| Crystal | Space group | Method | Splitting between the top valence band and the next same-spin band [eV] |
|---|---|---|---|
| monoclinic OsCuBaO6 | C2 | DFT (r2SCAN) | 0.44 |